Computed values

Within r2SCAN meta-GGA, near-interfacial V_O defect with one S atom added, a-SiO2 on a-InGaZnO4 (1.6 Å from interface 1 on the amorphous SiO2 side) (remark: one site in one model; not checked against measurements) is found to have a reaction energy for defect passivation referenced to orthorhombic S8 (negative for exothermic), Fermi level at gap centre of amorphous InGaZnO4 of 0.61 eV and a ΔE for passivation by H2S with H2 released, negative if exothermic, E_F at mid-gap of a-InGaZnO4 of 0.89 eV.